Q: What does DD-PBE0 on HSE06 geometries give for a Pt-for-Ga substitution in IGZO (space group #10) (Ga and Zn ordered in rows, charge +2, spin 1/2, about C1 symmetry, nucleus: Pt with 5 O at 1.85 to 2.03 Å, part of the defect and with the most spin)?
A: The site spin magnetisation (Voronoi-cell integration) is 0.454 electrons.

Q: What does DFT (PBEsol) give for a Pd-for-C substitution in 4H-silicon carbide (space group #186) (4H polytype, hexagonal (h) C site, charge +2) (remark: from a small supercell, whose images affect the defect strongly)?
A: The palladium–silicon distance for the 3 closest silicon neighbors is 2.22 Å, the longitudinal force constant ΦL(Pd–Si) for the 3 Si atoms nearest to Pd is 13.8 eV/Å², the Pd–Si distance (4th nearest Si atom) is 2.24 Å and the spring constant along the line from palladium to the 4th closest silicon atom is 12.9 eV/Å².

Task: estimate the ωB97M-V/SMD//B3LYP-D4 result for the intermediate in the aqueous cleavage of the Si-Si bond of Si(OH)3-SiH3 (a cluster model of silicon) by HF2⁻ (1 further explicit water, etchant at 1 mol/L, associative path; at this point: adduct).
Answer: Si(central)–Si(leaving) Wiberg index 0.87, intrinsic atomic orbital (IAO) charge on the Si center 1.57 e, IAO-derived partial atomic charge on the Si being displaced 0.26 e and Si–F Wiberg index for the newly created bond 0.45

Q: What does ωB97M(2)//PBE0-D3(BJ) give for the gas-phase reaction GaBr3(PH3) → GaBr3 + PH3 (remark: this method missed its lab check)?
A: The bond strength as the dissociation enthalpy at T = 298 K is 61.9 kJ mol⁻¹.

Task: estimate the r2SCAN ΔSCF on r2SCAN+rVV10 geometries result for a Si atom (in ISi; bonded to I, and to O and Ru of the surface) of reacted SiI4 (split into ISi (on O and Ru) and 3 × I (on Ru)) on Ru(0001), with a quarter layer of O in hcp hollows (2×2) (coverage 0.99 per nm²) (remark: its lab check passed, but had no case like this; other products may be lower).
Answer: Si 2p3/2 BE (vs. EF, one-point calibration to experiment) 100.21 eV

Task: estimate the rev-vdW-DF2//r2SCAN+rVV10 result for the etch reaction ZnF2(s) + Hacac(g) → ZnF(acac)(g) + HF(g) of bulk solid phase of ZnF2 (space group P42/mnm) (remark: only r2SCAN+rVV10 has a lab check's verdict).
Answer: energy of the overall reaction per atom removed 1.78 eV

Task: estimate the rev-vdW-DF2 result for the reaction 1/2 [NiCl2]2(g) + 3 SiH3N(CH3)2(g) → NiSi2(s) + 3 CH3NCH2(g) + SiCl2(g) + 6 H2(g) (remark: this method missed its lab check, putting depositions too far uphill).
Answer: ΔE_elec of reaction 1.93 eV, reaction free energy at 200 °C with each gas at 1 bar -2.51 eV, reaction free energy at 300 °C with each gas at 1 bar -3.27 eV and reaction free energy at 400 °C with each gas at 1 bar -4.05 eV

Task: estimate the HISS + transition-state theory with a kT/h prefactor result for a-Al2O3/a-InGaZn4O7 interface with a nearby oxygen vacancy (5.1 Å into the amorphous Al2O3 from interface 2, total charge +2, reaction: H in the O vacancy + H on a nearby anion → the vacancy + H2) (remark: one path at one site in one model; may include a change elsewhere in the stack; not checked against measurements).
Answer: log10 of the ZPE-corrected forward rate constant in s⁻¹ at 125 °C -2.5, log10 of the ZPE-corrected forward rate constant in s⁻¹ at 400 °C 4.0, log10 of the ZPE-corrected reverse rate constant in s⁻¹ at 125 °C -3.0 and log10 of the ZPE-corrected reverse rate constant in s⁻¹ at 400 °C 3.7